Q: What does r²SCAN give for Al2GaN3 [Pnnm, no. 58]?
A: The compression modulus is 201 GPa.

Task: estimate the r²SCAN result for SnCa5GeTe3 [Amm2, no. 38].
Answer: calculated density 4.20 g/cm³, energy relative to the most stable decomposition products 41 meV atom⁻¹, energy of cohesion 3.85 eV per atom and D(EF) 0.16 per eV per atom

Q: What does r²SCAN give for Al3O7P [R3m, no. 160]?
A: The electronic dielectric constant is 2.78, the min. optical phonon freq. (Γ point) is 85 cm^-1 and the highest optical phonon frequency for q → 0 including the nonanalytic term is 1275 cm^-1.

Task: estimate the r2SCAN+rVV10 result for In7As5S3 [Cm, no. 8].
Answer: compression modulus 36 GPa

Task: estimate the HSE06 result for Be2CuBS4 [I-4, no. 82] (temperature: 300).
Answer: phonon thermal conductivity along c at 300 K from Boltzmann transport calculations with the HSE06 hybrid functional 21.40 W/(m K)

Q: What does r²SCAN give for SnIn2ZnN4 [Cmc21, no. 36]?
A: The net spin moment is 0.00 μB per atom.

Task: estimate the PBEsol result for BeCr3SiB4 [Imm2, no. 44].
Answer: rigidity modulus 198 GPa and Young's modulus E 477 GPa

Q: What does r²SCAN give for K3LiSi4 [Pnma]?
A: The rigidity modulus is 8 GPa and the Young's modulus E is 21 GPa.

Q: What does r2SCAN+D4 give for a Bi2Hg5(11-23) slab [R-3m, no. 166]?
A: The WF is 4.14 eV.

Q: What does PBEsol give for VNbB2C [R3m, no. 160]?
A: The compression modulus is 302 GPa.

Q: What does r2SCAN+rVV10 give for cinnabar (HgS)?
A: The rigidity modulus is 15 GPa and the Young's modulus E is 37 GPa.

Task: estimate the r2SCAN+rVV10 result for B2P2H7F3 [P1, no. 1].
Answer: mean atomic volume 11.2 Å3/atom

Task: estimate the r²SCAN result for Ti4Ge2N7 [P-3m1, no. 164].
Answer: mean atomic volume 10.5 Å3/atom

Task: estimate the Meep, on r2SCAN+rVV10 with the gap of HSE06 result for ordered Sn0.125Ge0.875Te [R3m, no. 160].
Answer: wire-grid polarisation extinction ratio for 193 nm light 14.4 dB and WGP transmittance at 193 nm 30 %

Q: What does HSE06 give for Ta2Hf2O9 [Amm2, no. 38]?
A: The calculated minimum direct energy gap is 4.98 eV and the calculated energy gap including spin-orbit interaction is 4.25 eV.

Task: estimate the r2SCAN+rVV10 result for WTeSe [P-3m1, no. 164].
Answer: compression modulus 46 GPa

Q: What does r2SCAN+rVV10 give for Ca3GeTe4 [R3m]?
A: The mean atomic volume is 31.5 Å3/atom.

Task: estimate the r2SCAN+rVV10 result for NiNb8PTe8 [P21212].
Answer: mean atomic volume 25.9 Å3/atom

Task: estimate the r2SCAN+U result for Tl2Mo4O13 [R3].
Answer: formation energy from the elements -1.79 eV per atom

Task: estimate the r²SCAN result for a WZnN2(0001) slab [R3m, no. 160] (another cut).
Answer: E_surf 1.96 J/m^2

Task: estimate the r²SCAN result for Pd4W5Se [P4/mmm, no. 123].
Answer: formation energy from the elements 0.04 eV per atom

Q: What does strained cells' levels (r2SCAN, without spin-orbit coupling) give for Ga2SbAs [I-42d]?
A: The hole deformation potential is 2.0 eV.

Task: estimate the r²SCAN result for a GaNaCs2OS2(100) slab [P21/c, no. 14].
Answer: E_surf 0.28 J/m^2

Task: estimate the r²SCAN result for MnCrSi4 [P6222, no. 180].
Answer: rigidity modulus 97 GPa and Young's modulus E 250 GPa

Q: What does PBEsol give for AlSc3O [Pm-3m, no. 221]?
A: The calculated bandgap energy is 0.00 eV.

Task: estimate the r2SCAN+rVV10 result for BaSbAs [Pm, no. 6].
Answer: calculated bandgap energy 0.00 eV

Q: What does r²SCAN give for a Ga5La3O12(110) slab [Ia-3d, no. 230]?
A: The ionisation energy is 6.24 eV.

Task: estimate the r2SCAN+rVV10 result for TcMo2VU8 [Imm2, no. 44].
Answer: net spin moment 0.00 μB per atom

Task: estimate the r²SCAN result for Ga3AuMg3 [C2/m, no. 12].
Answer: compression modulus 57 GPa

Task: estimate the PBEsol result for In2Sr2Ba3Se6 [R-3m, no. 166] (carriers: holes, per-atom: 0.05).
Answer: superconducting Tc at 0.05 holes/atom 4.7 K, superconducting transition temperature from anisotropic theory with 0.05 holes per atom 4.6 K, electron-phonon coupling constant λ at a doping of 0.05 holes per atom 1.13 and ħω_log at a doping level of 0.05 holes per atom 4.8 meV

Task: estimate the r²SCAN result for Dy6TeO12 [P21/c, no. 14].
Answer: mean atomic volume 13.6 Å3/atom

Q: What does r2SCAN+rVV10 give for In3SeS3 [R-3m, no. 166]?
A: The calculated density is 5.14 g/cm³, the energy relative to the most stable decomposition products is 47 meV atom⁻¹, the energy of cohesion is 3.53 eV per atom and the D(EF) is 0.03 per eV per atom.